Within transition-state theory on HSE06-D3(BJ)//r2SCAN+rVV10, bis(tert-butylimido)bis(dimethylamido)molybdenum adsorbed on OH-terminated a-WO<sub>3</sub> (4.1 OH/nm²) as a model for tungsten native oxide (1.46 nm² cell) (remark: not checked against measurements; one patch of a glass that a learned potential made) is found to have a Arrhenius activation energy of molecular desorption (250 °C) of 1.15 eV, a log10 of the rate constant of molecular desorption in s⁻¹ (150 °C) of 8.0, a log10 of the rate constant of molecular desorption in s⁻¹ (250 °C) of 10.7 and a log10 of the rate constant of molecular desorption in s⁻¹ (350 °C) of 12.4. Ethanol adsorbed on methylated a-SiO<sub>2</sub> slab modeling SiOCH, bearing 2.8 Si-CH<sub>3</sub> groups and 1.4 OH groups per nm² (1.45 nm² cell) was studied in transition-state theory on ωB97M-V//r2SCAN+rVV10 (remark: not checked against measurements; one patch of a glass that a learned potential made; the slab may have a lower form), where its Arrhenius activation energy of molecular desorption (250 °C) equals 0.66 eV, its log10 of the rate constant of molecular desorption in s⁻¹ (150 °C) equals 8.6, its log10 of the rate constant of molecular desorption in s⁻¹ (250 °C) equals 10.2, its log10 of the rate constant of molecular desorption in s⁻¹ (350 °C) equals 11.2 and its log10 of the rate constant of molecular desorption in s⁻¹ (450 °C) equals 11.9. NH3 adsorbed on a full inhibitor layer of aniline (bound by aniline → C6H6N* + ½ H2; 2.0 per nm²) on W (110), bare (1.48 nm² cell) was studied in transition-state theory on optB88-vdW//r2SCAN+rVV10 (remark: r2SCAN+rVV10 missed its lab check on layers' densities and losses; the reference surface relaxed to a lower form), where its Arrhenius activation energy of molecular desorption (250 °C) equals 0.58 eV, its log10 of the rate constant of molecular desorption in s⁻¹ (150 °C) equals 9.6, its log10 of the rate constant of molecular desorption in s⁻¹ (250 °C) equals 10.9, its log10 of the rate constant of molecular desorption in s⁻¹ (350 °C) equals 11.8 and its log10 of the rate constant of molecular desorption in s⁻¹ (450 °C) equals 12.4. Within transition-state theory on r2SCAN+rVV10, bis(tert-butylimido)bis(dimethylamido)molybdenum adsorbed on a full inhibitor layer of aniline (bound by aniline → C6H6N* + ½ H2; 2.6 per nm²), less one molecule per cell, on Mo (110), bare (1.54 nm² cell) (remark: not checked against measurements; with estimated vibrations) is found to have a Arrhenius activation energy of molecular desorption (250 °C) of 1.03 eV, a log10 of the prefactor of molecular desorption in s⁻¹ (250 °C) of 19.7, a log10 of the rate constant of molecular desorption in s⁻¹ (150 °C) of 7.4, a log10 of the rate constant of molecular desorption in s⁻¹ (250 °C) of 9.8 and a log10 of the rate constant of molecular desorption in s⁻¹ (350 °C) of 11.3. Within transition-state theory on optB88-vdW//r2SCAN+rVV10, aniline adsorbed on β-Si3N4(0001) with 6.0 OH and 6.0 NH per nm² (1.50 nm² cell) (remark: not checked against measurements; the slab has a lower form) is found to have a Arrhenius activation energy of molecular desorption (250 °C) of 0.74 eV, a log10 of the rate constant of molecular desorption in s⁻¹ (150 °C) of 8.2, a log10 of the rate constant of molecular desorption in s⁻¹ (250 °C) of 9.9, a log10 of the rate constant of molecular desorption in s⁻¹ (350 °C) of 11.1 and a log10 of the rate constant of molecular desorption in s⁻¹ (450 °C) of 11.9. H2O adsorbed on a full inhibitor layer of butanethiol (bound by BuSH + OH* → C4H9S* + H2O; 3.3 per nm²) on amorphous HfO2 with 6.7 OH per nm² (1.19 nm² cell) was studied in transition-state theory on HSE06-D3(BJ)//r2SCAN+rVV10 (remark: r2SCAN+rVV10 missed its lab check on layers' densities and losses; one patch of a glass that a learned potential made), where its Arrhenius activation energy of molecular desorption (250 °C) equals 0.44 eV, its log10 of the rate constant of molecular desorption in s⁻¹ (150 °C) equals 10.9, its log10 of the rate constant of molecular desorption in s⁻¹ (250 °C) equals 11.9, its log10 of the rate constant of molecular desorption in s⁻¹ (350 °C) equals 12.6 and its log10 of the rate constant of molecular desorption in s⁻¹ (450 °C) equals 13.1. Within transition-state theory on r2SCAN+rVV10, bis(2,4-dimethylpentadienyl)ruthenium adsorbed on amorphous TiO2 with 4.1 OH per nm² (1.46 nm² cell) (remark: not checked against measurements; one patch of a glass that a learned potential made) is found to have a Arrhenius activation energy of molecular desorption (250 °C) of 1.17 eV, a log10 of the prefactor of molecular desorption in s⁻¹ (250 °C) of 17.7, a log10 of the rate constant of molecular desorption in s⁻¹ (150 °C) of 3.8, a log10 of the rate constant of molecular desorption in s⁻¹ (250 °C) of 6.4, a log10 of the rate constant of molecular desorption in s⁻¹ (350 °C) of 8.2 and a log10 of the rate constant of molecular desorption in s⁻¹ (450 °C) of 9.5. Within transition-state theory on HSE06-D3(BJ)//r2SCAN+rVV10, HfCl4 adsorbed on a full inhibitor layer of butylphosphonic acid (bound by BuPO3H2 + OH* → PC4H10O3* + H2O; 5.4 per nm²), less one molecule per cell, on amorphous Al<sub>2</sub>O<sub>3</sub> with 7.2 OH/nm² (1.11 nm² cell) (remark: not checked against measurements; it binds more strongly between the inhibitors; one patch of a glass that a learned potential made; rates may be too high at low temperature; the reference layer relaxed to a lower form; the slab has a lower form; with estimated vibrations) is found to have a Arrhenius activation energy of molecular desorption (250 °C) of 0.86 eV, a log10 of the rate constant of molecular desorption in s⁻¹ (150 °C) of 7.3, a log10 of the rate constant of molecular desorption in s⁻¹ (250 °C) of 9.3 and a log10 of the rate constant of molecular desorption in s⁻¹ (350 °C) of 10.6. Within transition-state theory on optB88-vdW//r2SCAN+rVV10, bis(cyclopentadienyl)ruthenium adsorbed on a full inhibitor layer of acetylacetone (enol) (bound by Hacac → C5H7O2* + ½ H2; 2.5 per nm²) on Ru (0001), bare (1.57 nm² cell) (remark: not checked against measurements; with estimated vibrations) is found to have a Arrhenius activation energy of molecular desorption (250 °C) of 0.83 eV, a log10 of the rate constant of molecular desorption in s⁻¹ (150 °C) of 6.4, a log10 of the rate constant of molecular desorption in s⁻¹ (250 °C) of 8.3 and a log10 of the rate constant of molecular desorption in s⁻¹ (350 °C) of 9.6. WF6 adsorbed on a full inhibitor layer of aniline (bound by aniline → C6H6N* + ½ H2; 4.5 per nm²), less one molecule per cell, on pristine TiN(100) (1.78 nm² cell) was studied in transition-state theory on optB88-vdW//r2SCAN+rVV10 (remark: not checked against measurements; it binds more strongly between the inhibitors; the adsorbed precursor is ionized, so this holds only at about one per cell; with estimated vibrations), where its Arrhenius activation energy of molecular desorption (400 °C) equals 0.67 eV, its log10 of the rate constant of molecular desorption in s⁻¹ (250 °C) equals 9.0, its log10 of the rate constant of molecular desorption in s⁻¹ (400 °C) equals 10.5 and its log10 of the rate constant of molecular desorption in s⁻¹ (550 °C) equals 11.4. (diethylamino)trimethylsilane adsorbed on Cu (111), bare (0.88 nm² cell) was studied in transition-state theory on r2SCAN+rVV10, where its Arrhenius activation energy of molecular desorption (250 °C) equals 0.85 eV, its log10 of the prefactor of molecular desorption in s⁻¹ (250 °C) equals 17.6, its log10 of the rate constant of molecular desorption in s⁻¹ (150 °C) equals 7.4, its log10 of the rate constant of molecular desorption in s⁻¹ (250 °C) equals 9.4, its log10 of the rate constant of molecular desorption in s⁻¹ (350 °C) equals 10.7 and its log10 of the rate constant of molecular desorption in s⁻¹ (450 °C) equals 11.6. H2 adsorbed on bare RuO2(110) (1.18 nm² cell) was studied in transition-state theory on optB88-vdW//r2SCAN+rVV10 (remark: not checked against measurements; its electronic state is in doubt; r2SCAN+rVV10's magnetism here may be an artefact), where its Arrhenius activation energy of molecular desorption (250 °C) equals 0.37 eV, its log10 of the rate constant of molecular desorption in s⁻¹ (150 °C) equals 10.6, its log10 of the rate constant of molecular desorption in s⁻¹ (250 °C) equals 11.5, its log10 of the rate constant of molecular desorption in s⁻¹ (350 °C) equals 12.0 and its log10 of the rate constant of molecular desorption in s⁻¹ (450 °C) equals 12.4. Within transition-state theory on r2SCAN+rVV10, isopropoxodimethylaluminium adsorbed on Co (0001), bare (0.84 nm² cell) is found to have a Arrhenius activation energy of molecular desorption (250 °C) of 1.83 eV, a log10 of the prefactor of molecular desorption in s⁻¹ (250 °C) of 18.4, a log10 of the rate constant of molecular desorption in s⁻¹ (150 °C) of -3.4, a log10 of the rate constant of molecular desorption in s⁻¹ (250 °C) of 0.8, a log10 of the rate constant of molecular desorption in s⁻¹ (350 °C) of 3.6 and a log10 of the rate constant of molecular desorption in s⁻¹ (450 °C) of 5.6. Within transition-state theory on rev-vdW-DF2//r2SCAN+rVV10, tetrakis(dimethylamido)hafnium adsorbed on a full inhibitor layer of acetic acid (bound by AcOH + OH* → C2H3O2* + H2O; 4.1 per nm²) on model native oxide of Mo: a-MoO<sub>3</sub>, 4.1 OH nm⁻² (1.46 nm² cell) (remark: not checked against measurements; a structure isn't fully relaxed; includes a rearrangement of the surface; one patch of a glass that a learned potential made; the reference layer relaxed to a lower form; with estimated vibrations) is found to have a Arrhenius activation energy of molecular desorption (250 °C) of 0.95 eV, a log10 of the rate constant of molecular desorption in s⁻¹ (150 °C) of 8.6, a log10 of the rate constant of molecular desorption in s⁻¹ (250 °C) of 10.8 and a log10 of the rate constant of molecular desorption in s⁻¹ (350 °C) of 12.2. H2O adsorbed on a full inhibitor layer of butylphosphonic acid (bound by BuPO3H2 + OH* → PC4H10O3* + H2O; 4.5 per nm²) on hydroxylated monoclinic ZrO2(-111), with 4.5 bridging OH per nm² (1.33 nm² cell) was studied in transition-state theory on rev-vdW-DF2//r2SCAN+rVV10 (remark: r2SCAN+rVV10 missed its lab check on layers' densities and losses; the reference surface relaxed to a lower form), where its Arrhenius activation energy of molecular desorption (250 °C) equals 0.25 eV, its log10 of the rate constant of molecular desorption in s⁻¹ (150 °C) equals 11.9, its log10 of the rate constant of molecular desorption in s⁻¹ (250 °C) equals 12.5, its log10 of the rate constant of molecular desorption in s⁻¹ (350 °C) equals 12.9 and its log10 of the rate constant of molecular desorption in s⁻¹ (450 °C) equals 13.1.